Q: What does r2SCAN + T-matrix and Boltzmann transport give for Mg replacing Si (Mg_Si) in β-trisilicon tetranitride (neutral defect with 2 unpaired electrons, concentration 1 × 10²⁰ cm⁻³) (remark: this method missed its lab check; leaves out scattering by the defect's spin or reorientation; this method makes the pure crystal's conductivity far too high; the force constants are rough; sensitive to a small gap between the defect's levels)?
A: The mean phonon-defect scattering rate at 2 THz (force-constant perturbation only) is 3.4 ns⁻¹, the mean phonon-defect scattering rate at 3 THz (force-constant perturbation only) is 42 ns⁻¹, the mean phonon-defect scattering rate at 4 THz (force-constant perturbation only) is 62 ns⁻¹, the mean phonon-defect scattering rate at 6 THz (force-constant perturbation only) is 290 ns⁻¹, the mean phonon-defect scattering rate at 8 THz (force-constant perturbation only) is 220 ns⁻¹ and the mean phonon-defect scattering rate at 12 THz (force-constant perturbation only) is 160 ns⁻¹.

Q: What does ωB97M-V//ωB97X-D3(BJ) give for dissociative electron attachment to gas-phase Pt(O2CH)2 forming O2CH⁻ and Pt(O2CH) (remark: not checked against measurements)?
A: The E_th (thermochemical, 0 K) is 1.15 eV.

Task: estimate the ωB97X-D3(BJ) result for the reactant complex of the gas-phase reaction HfCl4 + Si(OH)(NH2)3 → Hf(OSi(NH2)3)Cl3 + HCl (singlet; second reactant: a molecular model of a silanol on nitride; surface modeled: silicon nitride).
Answer: S − S(separated reactants) at 298 K and 1 bar -180.8 J/(mol K), d(Hf–N) of the additional bond between the reactants 2.36 angstrom, Mayer bond index of the additional Hf–N bond joining the two reactants 0.44 and Hirshfeld charge of the first reactant fragment -0.43 e

Task: estimate the one-shot HSE06 on r2SCAN+rVV10 orbitals and geometries result for a Pca2_1 Hf0.5Zr0.5O2 (100) slab in vacuum (6 cation layers) (c-axis polarization, alternating hafnium and zirconium planes, HCl uptake of 2 per 26 Å² per side) (remark: not checked against measurements; sensitive to the arrangement of H).
Answer: ionisation energy minus that of the adsorbate-free film (taken from the bulk valence band edge, mean of both sides) 0.92 eV

Q: What does transition-state theory on optB88-vdW//r2SCAN+rVV10 give for the reaction [C3H7O]* + Mo(CO)6 → [C3H7O]Mo(CO)5* + CO at a full inhibitor layer of isopropanol (bound by iPrOH → C3H7O* + ½ H2; 4.0 per nm²), less one molecule per cell, on clean W(110) surface (lateral cell area 1.48 nm², under 10 Pa of gas) (remark: not checked against measurements; from a constrained structure, not a true saddle; other bonds change too; the top may be a constrained point on the way into the layer; with estimated vibrations)?
A: The base-10 logarithm of the per-site net rate in s⁻¹ at 150 °C, assuming no competing reactions is -5.5, the base-10 logarithm of the per-site net rate in s⁻¹ at 250 °C, assuming no competing reactions is -4.9 and the base-10 logarithm of the per-site net rate in s⁻¹ at 350 °C, assuming no competing reactions is -4.4.

Task: estimate the HSE06 result for Cl on Se's site in free-standing monolayer SnSe (puckered) (remark: the same atoms are lower as another defect; such values missed their lab check).
Answer: transition level (+1/−1) above E_v 1.20 eV, transition level (+1/−1) below E_c 0.40 eV and (+1/-1) charge transition level relative to the vacuum level -3.57 eV

Q: What does LAK on r2SCAN geometries give for a Ga atom (neighbours O at 1.86, 1.86 and 1.94 Å; nearest metal Ga at 3.07 Å; 1.73 Å from the defect) with the most spin in its sphere at an O vacancy (charge +1; the missing O was bonded to 2 Ga and 1 Zn; nearest metals Ga at 1.7 Å, Ga at 2.9 Å, Zn at 3.0 Å, Ga at 3.0 Å and Ga at 3.7 Å) in amorphous gallium-zinc oxide (1:1 Ga:Zn) (remark: not checked against measurements; a learned potential made the glass; the isotropic part lacks core polarization; this form is never the stable one in HSE06)?
A: The ⁶⁹Ga isotropic hyperfine coupling constant is 3565 MHz, the smallest-magnitude principal value of the ⁶⁹Ga hyperfine tensor is 3480 MHz, the gallium-69 principal hyperfine parameter A of intermediate magnitude is 3480 MHz and the largest-magnitude ⁶⁹Ga A-tensor principal component is 3733 MHz.

Q: What does TASK on r2SCAN geometries give for ZnO (P63mc) with Ti on 2.78% of the Zn sites (1.2×10²¹ cm⁻³) (periodic array of neutral dopants, at the undoped r2SCAN lattice, no spin-orbit coupling) (remark: not checked against measurements; the band is ill-defined, so it's taken as rigid; dopant states pin the Fermi level, so the carrier count is an estimate)?
A: The E_F − E_CBM is 1.482 eV.

Task: estimate the transition-state theory on r2SCAN+rVV10 result for the reaction [C2H5O]* + Hf(NMe2)4 → NMe2* + [C2H5O]Hf(NMe2)3 (Hf(NMe2)4 = tetrakis(dimethylamido)hafnium) at a full inhibitor layer of ethanol (bound by EtOH → C2H5O* + ½ H2; 6.7 per nm²), less one molecule per cell, on bare TiN(100) (1.78 nm² cell, gas at 10 Pa) (remark: not checked against measurements; with estimated vibrations).
Answer: Arrhenius parameter E_a for the rate constant from the adsorbed state at 250 °C 2.17 eV, log10(A / s⁻¹) for the reaction from the adsorbed state at 250 °C 7.8, log10 of the rate constant from the adsorbed state in s⁻¹ at 250 °C -13.1 and log10 of the reactive sticking probability at 250 °C -26.3

Task: estimate the r2SCAN+rVV10//rev-vdW-DF2 result for Si2H6(ads) → 2 SiH3(ads) on Mo(110) with 8.9 preadsorbed Cl atoms per nm² (1.12 nm² surface supercell) (remark: not checked against measurements; an adsorbed state may be short-lived; the layer rearranges into a higher form than its reference, and a lower one may exist).
Answer: ΔE_r (each adsorbed species calculated separately) 0.17 eV

Q: What does r2SCAN give for a free-standing (0001) nanofilm (thickness 3.02 nm) of molybdenum monophosphide in P-6m2, hexagonal (19 atomic planes, top and bottom surfaces terminated by phosphorus)?
A: The relaxed interlayer spacing d_1,2 (layers numbered from the top) is 1.555 angstrom, the relaxed interlayer spacing d_2,3 (layers numbered from the top) is 1.629 angstrom and the relaxed interlayer spacing d_3,4 (layers numbered from the top) is 1.575 angstrom.

Q: What does B2GP-PLYP-D3(BJ)//ωB97X-D3(BJ) give for gaseous SnMe3(NH2) (name: amidotrimethyltin) (remark: not checked against measurements; the ion is at best metastable)?
A: The adiabatic electron affinity E_ea is -0.58 eV and the VDE of the anion is 0.62 eV.